crystal & case & method & remark & result \\
\hline
the reaction CH3C(C)C(C)CH2* → CH2C(C)C(C)CH2* + H* on Ru(10-15) & - & rev-vdW-DF2 & not checked against measurements & ΔE$_{r}$ (each adsorbed species calculated separately) -0.15 eV \\
otherwise H-covered Si(001)-2×1, with its top three layers of Ge & reaction Cl* + H* → HCl(g) (recombinative desorption) with one atom from each of two neighbouring top atoms that aren't dimerised (GeH-Cl and GeH-H), 2.36 nm² cell & r2SCAN+rVV10 & not checked against measurements & energy of reaction to the separated products 0.50 eV; reaction energy to the adsorbed products, before desorption 0.35 eV; E$_{des}$ (product) 0.15 eV \\
reaction Mo((CH3)3CN)2Cl* → Mo((CH3)3CN)2* + Cl* on Mo(110) & - & optB88-vdW//rev-vdW-DF2 & this method puts whole depositions too far uphill; a ligand is bound by another atom than usual & ΔE$_{r}$ (each adsorbed species calculated separately) -0.95 eV \\
reaction Ni(CH3N(CH3)CH2C(CH3)O)(dmap)* → Ni(dmap)* + CH3N(CH3)CH2C(CH3)O* on Si-terminated NiSi2(111) & dmap: 1-dimethylamino-2-propoxide & rev-vdW-DF2 & this method puts whole depositions too far uphill & ΔE$_{r}$ (each adsorbed species calculated separately) -1.32 eV \\
bond scission of adsorbed SiH$_{2}$OH that gives SiH$_{2}$* and OH* on Si-terminated MoSi$_{2}$(112) with the tetragonal crystal structure & - & r2SCAN+rVV10//rev-vdW-DF2 & not checked against measurements & ΔE$_{r}$ (each adsorbed species calculated separately) -0.38 eV \\
(111) surface of iridium carrying 3.9 F per nm² on the terrace & etch step *IrF + *F → IrF2(g) (the Ir is an adatom, and takes F from the terrace), 1.02 nm² supercell & r2SCAN+rVV10 & not checked against measurements; the product is barely a minimum & reaction energy to the adsorbed products, before desorption 0.62 eV \\
clean Ge(001)-2×1 & reaction In (second layer) + Ge (top layer) → In (top layer) + Ge (second layer) (direct exchange between the top two layers; the two bonded atoms swap places directly, with no adatom or vacancy to help), 2.56 nm² cell & rev-vdW-DF2//r2SCAN+rVV10 & not checked against measurements & energy of reaction -0.51 eV; ΔE to the best-site product found -0.59 eV \\
N$_{2}$O(ads) → N$_{2}$(ads) + O(ads) on the Co(0001) surface & - & r2SCAN+rVV10//rev-vdW-DF2 & not checked against measurements & ΔE$_{r}$ (each adsorbed species calculated separately) -2.91 eV \\
reaction Ta(N(CH3)2)3(NH2)* → Ta(N(CH3)2)3* + NH2* on N-terminated ε-TaN(10-11) & - & optB88-vdW//rev-vdW-DF2 & this method puts whole depositions too far uphill & ΔE$_{r}$ (each adsorbed species calculated separately) -0.57 eV \\
amorphous SiO$_{2}$ surface with an OH density of 4.1 nm⁻² & reaction O-H* + SiMe3(OMe) → O-SiMe3* + MeOH (SiMe3(OMe) = methoxytrimethylsilane), surface cell area 1.45 nm² & rev-vdW-DF2//r2SCAN+rVV10 & not checked against measurements; one patch of a glass that a learned potential made; the slab has a lower form & ΔE, separated reactants → adsorbed products -0.77 eV; ΔE$_{rxn}$ (separated reactants → separated products) -0.35 eV; byproduct desorption energy, E$_{des}$ 0.42 eV \\
the reaction Mo(HCl)(NH)Cl3* → Mo(NH)Cl3* + HCl* on Mo/N-terminated β-Mo2N(001) & - & RPBE//rev-vdW-DF2 & this method puts whole depositions too far uphill; the program warned about an electronic state & ΔE$_{r}$ (each adsorbed species calculated separately) 0.06 eV \\
Rh(acac)3(ad) → Rh(acac)2(ad) + acac(ad) at the rhodium (111) surface & acac: acetylacetonate & r2SCAN+rVV10//rev-vdW-DF2 & this method puts whole depositions too far uphill; the slab's lower magnetic state isn't used & ΔE$_{r}$ (each adsorbed species calculated separately) -1.54 eV \\
SiClCH2CHCH2* dissociation into CH2CHCH2* and SiCl* on the Co/Si-terminated CoSi(100) surface & - & optB88-vdW//rev-vdW-DF2 & not checked against measurements & ΔE$_{r}$ (each adsorbed species calculated separately) 0.26 eV \\
amorphous HfO2 with 6.7 OH per nm² & reaction O-H* + Hf(NMe2)4 → O-Hf(NMe2)3* + HNMe2 (Hf(NMe2)4 = tetrakis(dimethylamido)hafnium) at a full inhibitor layer of benzenethiol (bound by PhSH + OH* → C6H5S* + H2O; 4.2 per nm²), less one molecule per cell,, 1.19 nm² cell & rev-vdW-DF2//r2SCAN+rVV10 & not checked against measurements; a surface atom is drawn up, over an unknown barrier; one patch of a glass that a learned potential made; the separated products may be too high & ΔE$_{rxn}$ (separated reactants → separated products) 0.22 eV \\
amorphous Zn2SiO4 & reaction Si-O + H2O → Si-OH + H-O of one molecule with one Si-O bond, at one 1.59 Å bond picked for a low product, with the attacked Si bonded to 4 O, and the leaving O to 1 Si and 1 Zn at an angle of 145° to the bond & PBE0-D3(BJ) on r2SCAN+rVV10 geometries & the same calculation in r2SCAN+rVV10 missed its lab check on reaction energies; a learned potential made the glass; other bonds change too; the search is unsure in glasses with a metal; the molecule splits at another bond first & reaction energy ΔE referenced to the isolated molecule and the bare glass, negative if favorable -1.97 eV \\
reaction Al(dmap)(CH3)* → Al(dmap)* + CH3* on Al-terminated θ-CuAl2(001) & dmap: 1-dimethylamino-2-propoxide & r2SCAN+rVV10//rev-vdW-DF2 & this method puts whole depositions too far uphill & ΔE$_{r}$ (each adsorbed species calculated separately) 0.30 eV \\
Cu (111), bare & reaction RuO4 → RuO3* + O* at a full inhibitor layer of pivalic acid (bound by tBuCOOH → C5H9O2* + ½ H2; 3.4 per nm²), surface cell area 1.48 nm² & r2SCAN+rVV10 & not checked against measurements; the inhibitors move aside, over an unknown barrier & ΔE, separated reactants → adsorbed products -3.18 eV \\
amorphous Al$_{2}$O$_{3}$ surface with an OH density of 7.2 nm⁻² & reaction Mo(CO)6 → Mo(CO)5* + CO at a full inhibitor layer of methanesulfonic acid (bound by MeSO3H + OH* → CH3SO3* + H2O; 3.6 per nm²), less one molecule per cell,, surface cell area 1.11 nm² & optB88-vdW//r2SCAN+rVV10 & not checked against measurements; one patch of a glass that a learned potential made; the slab has a lower form & ΔE, separated reactants → adsorbed products 0.94 eV; ΔE$_{rxn}$ (separated reactants → separated products) 1.12 eV \\
the reaction TiBr4* + H* → TiBr3* + HBr* on Si-terminated C54-TiSi2(111) & - & optB88-vdW//rev-vdW-DF2 & this method puts whole depositions too far uphill & ΔE$_{r}$ (each adsorbed species calculated separately) 1.03 eV \\
CCCC_ad → CCC_ad + C$_{ad}$ step on the Si-terminated IrSi(011) slab (bulk cell with b < a < c) & - & RPBE//rev-vdW-DF2 & not checked against measurements & ΔE$_{r}$ (each adsorbed species calculated separately) 1.10 eV \\
bare W(110) & reaction Hhfac → C5HF6O2* + H* (by C-H scission; Hhfac = hexafluoroacetylacetone (enol)), 1.13 nm² cell & RPBE//r2SCAN+rVV10 & not checked against measurements & ΔE, separated reactants → adsorbed products -1.51 eV \\
the reaction C2H5* → CH3* + CH2* on Hf/N-terminated HfN(100) & - & r2SCAN+rVV10//rev-vdW-DF2 & not checked against measurements; the program warned about an electronic state & ΔE$_{r}$ (each adsorbed species calculated separately) 0.14 eV \\
reaction Sc(cyclo[C(CH2)CHCHCHCH])(MeCp)2* → Sc(MeCp)2* + cyclo[C(CH2)CHCHCHCH]* on Al/Sc-terminated Al3Sc(111) & - & rev-vdW-DF2 & this method puts whole depositions too far uphill; a bond is so stretched that an adsorbate may be little more than its pieces & ΔE$_{r}$ (each adsorbed species calculated separately) -0.37 eV \\
clean (110) facet of rutile-structured TiO$_{2}$ & etch step *OH + *OH → *O + H2O(g) (H2O forming from OH and a neighbouring OH; once the site has reacted with 2 HF), 1.15 nm² supercell & HSE06-D3(BJ)//r2SCAN+rVV10 & not checked against measurements; other bonds change too; sensitive to the slab's thickness; the initial surface may have a lower form & reaction energy to the separated products, at the best site found 1.20 eV \\